Q: What does PBE give for ZrTa2C3 (C2/c, No. 15)?
A: The energy of formation is -0.77 eV per atom.

Q: What does rev-vdW-DF2 give for ordered Ta0.5Nb0.5P (Pmm2, No. 25)?
A: The density of states within about 0.2 eV of the Fermi level is 0.196 states/eV per atom.

Q: What does PBEsol give for ordered BeZn0.5Cd1.5Te3 (P1, No. 1)?
A: The lattice constant a is 7.481 Å, the lattice constant b is 7.483 Å, the lattice constant c is 7.520 Å, the density is 5.745 g/cm³ and the mean distance to the nearest neighbour is 2.542 Å.

Task: estimate the LDA result for WIrO4 (Cmmm, No. 65) (-2.4% uniaxial strain along [010], other dimensions held).
Answer: density of states within about 0.2 eV of the Fermi level 0.262 states/eV per atom, energy relative to the unstrained cell 13.22 meV/atom and uniaxial stress, positive in tension -15.53 GPa

Q: What does PET-OMAD-S (machine-learned potential) give for a nanosheet of NbWS4 (+1% uniaxial strain in its plane, at right angles to a shortest lattice vector)?
A: The energy relative to the unstrained cell is 0.872 meV/atom and the uniaxial stress, positive in tension is 0.930 N/m.

Task: estimate the EAM (force field) result for CoCu (P-6m2) (remark: without LO-TO splitting).
Answer: top optical phonon 294 cm⁻¹

Task: estimate the PBEsol result for HfSiC2 (P63mc, No. 186).
Answer: elastic constant C33 267.7 GPa, elastic constant C44 30.37 GPa and hole mass (harmonic mean over directions) 0.382 m_e

Q: What does GFN1-xTB (tight binding) give for ZrSi5N8 (Pm, No. 6)?
A: The volume is 12.0 Å³ per atom.